When an F atom (in F4W; bonded to W, and to Hf of the surface; F-W 2.02 Å, F-surface Hf 2.17 Å) of the adsorbed product of the step WF5* → WF4* + F* (earlier: WF6 dissociates at its bond to F) on pristine monoclinic HfO₂(-111) (θ = 0.76 nm⁻²) is calculated with r²SCAN+rVV10 (remark: the product may have lower forms), the height above the adsorbate-free surface's top heavy atom is 1.3 Å.